Computed values

When the etch step (*GeH)(*Si)2Si(OH) + HF(g) + HF(g) → (*Si)2SiF(OH) + *GeH2 + HF(g) (HF breaking the Si-Ge dimer bond, with a second HF as the proton's relay) on Si0.5Ge0.5(100) with each Si–Ge dimer capped by OH at Si and H at Ge, alternating sides along the row (scission of the 2.47 Å bond at the Si center initially coordinated by one O (1.66 Å), two Si (2.35, 2.36 Å) and one Ge (2.47 Å), 1.22 nm² cell) is calculated with HSE06-D3(BJ)//r²SCAN+rVV10 (remark: its k-points omit Γ, so the gap may be too wide; one random arrangement of the alloy), the calculated HOMO–LUMO gap of the thin slab before the step, including surface states is 1.89 eV, the HOMO level of the slab before the etch step (E_vac = 0) is -4.98 eV, the E_LUMO (slab, before reaction, vs. vacuum) is -3.09 eV, the calculated band gap Eg of the thin slab after reaction (surface states included, any gas-phase product removed) is 1.97 eV, the highest occupied eigenvalue of the reacted slab, referenced to the vacuum level, with no gas-phase products present is -5.05 eV and the E_LUMO of the reacted slab (E_vac = 0, any gas product removed) is -3.08 eV.
We ran HSE06-D3(BJ)//r²SCAN+rVV10 on the etch step (*N)2(*NH)Si(OH) + H2O(g) → (*N)(*NH)Si(OH)2 + *NH (H2O breaking the Si-N back bond (to *N), with a neighbouring group of the surface as the proton's relay) on amorphous Si3N4 with 4.3 NH2 and 4.3 NH per nm² (at the Si that starts bonded to O at 1.64, N at 1.71, N at 1.79 and N at 1.86 Å, whose 1.86 Å bond breaks, 1.16 nm² cell) (remark: its edge-sharing tetrahedra may be unusually reactive; one patch of a glass that a learned potential made; one site of one small amorphous model; the surface is metastable, as it has a lower form) and found that its calculated HOMO–LUMO gap of the thin slab with the reaction products adsorbed, including surface states is 4.52 eV.
When the reaction Ge-O-H* + Sn(NMe2)4 → Ge-O-Sn(NMe2)3* + HNMe2 (next cycle's ligand exchange; following O-H* + GeCl4 → O-GeCl3* + HCl and then O-GeCl3* + H2O → O-GeCl2(OH)* + HCl and then O-GeCl2(OH)* + H2O → O-GeCl(OH)2* + HCl and then O-GeCl(OH)2* + H2O → O-Ge(OH)3* + HCl; the grafted Ge is bonded to one O of the surface) on hydroxylated α-cristobalite SiO2(101) (single silanols, 4.9 OH/nm²) (A_cell = 1.63 nm²) is calculated with HSE06-D3(BJ)//r²SCAN+rVV10, the calculated HOMO–LUMO gap of the thin slab before reaction (including surface states) is 7.57 eV, the E_HOMO (slab, vs. vacuum, before reaction) is -9.00 eV, the pre-reaction slab LUMO (vs. vacuum) is -1.44 eV, the calculated E_gap (thin slab, incl. surface states, TS) is 4.51 eV, the calculated band gap of the thin slab after the reaction step (surface states included, any gas-phase product removed) is 4.59 eV and the E_HOMO (slab, vs. vacuum, after reaction, any gas product removed) is -6.01 eV.
We ran HSE06-D3(BJ)//r²SCAN+rVV10 on the reaction Si-H* + Zr(NEtMe)4 → Si-Zr(NEtMe)3* + HNEtMe (ligand exchange on a hydrogen-ended surface) on H:Si(100)-2×1 with both atoms of every dimer singly terminated (A_cell = 1.18 nm²) (remark: crowded by its periodic images; its k-points omit Γ, so the gap may be too wide; the saddle covers only part of the step) and found that its calculated E_gap (thin slab, incl. surface states, TS) is 2.04 eV.
When the etch step (*Ge)(*GeH)2Ge(NH2) + HF(g) → (*Ge)(*GeH)GeF(NH2) + *GeH2 (HF breaking the Ge-Ge chain bond) on hydrogen-terminated germanium (110) with one Ge-H bond per top-layer atom (A_cell = 1.36 nm²) is calculated with HSE06-D3(BJ)//r²SCAN+rVV10 (remark: its k-points omit Γ, so the gap may be too wide), the calculated HOMO–LUMO gap of the thin slab before the step, including surface states is 2.47 eV, the HOMO level of the slab before the etch step (E_vac = 0) is -5.23 eV, the E_LUMO (slab, before reaction, vs. vacuum) is -2.76 eV, the calculated electronic gap of the thin slab model at the TS geometry, counting surface states is 2.12 eV and the calculated HOMO–LUMO gap of the thin slab with the reaction products adsorbed, including surface states is 2.36 eV.
When the etch step *Al + *OH + HCl(g) + H2O(g) → *Al-Cl + H2O(g) + H2O(g) (HCl turning OH into H2O, with H2O as the proton's relay) on hydroxylated α-Al2O3(1-102) slab with a terminal OH density of 4.1 nm⁻² and a bridging OH density of 4.1 nm⁻² (A_cell = 1.22 nm²) is calculated with HSE06-D3(BJ)//r²SCAN+rVV10, the calculated HOMO–LUMO gap of the thin slab before the step, including surface states is 6.15 eV, the HOMO level of the slab before the etch step (E_vac = 0) is -7.38 eV and the E_LUMO (slab, before reaction, vs. vacuum) is -1.23 eV.
When the reaction O-H* + AlCl3 → O-AlCl2* + HCl (first ligand exchange) on hydroxylated monoclinic HfO2(-111), with 2.3 terminal OH, 2.3 bridging OH and 2.3 H2O per nm² (1.31 nm² cell) is calculated with HSE06-D3(BJ)//r²SCAN+rVV10 (remark: other bonds change too), the calculated E_gap (thin slab, incl. surface states, TS) is 5.66 eV, the calculated band gap of the thin slab after the reaction step (surface states included, any gas-phase product removed) is 5.70 eV, the E_HOMO (slab, vs. vacuum, after reaction, any gas product removed) is -7.80 eV and the post-reaction slab LUMO (vs. vacuum, any volatile product removed) is -2.09 eV.